Calculated properties

- Ga2CO in P3m1: SevenNet-l3i5 (machine-learned potential) elastic tensor component C$_{44}$ 50.98 GPa, ν$_{VRH}$ 0.323, polycrystalline longitudinal sound velocity 6.148 km/s, polycrystalline transverse sound velocity 3.141 km/s, elastic Debye temperature θ$_{D}$ 447.6 K
- CuPt-ordered InGaSb$_{2}$ in R3m: r²SCAN elastic tensor component C$_{44}$ 23.88 GPa, ν$_{VRH}$ 0.264, Vickers hardness H$_{V}$ from an empirical formula 3.991 GPa, polycrystalline longitudinal sound velocity 3.856 km/s, polycrystalline transverse sound velocity 2.184 km/s, elastic Debye temperature θ$_{D}$ 227.6 K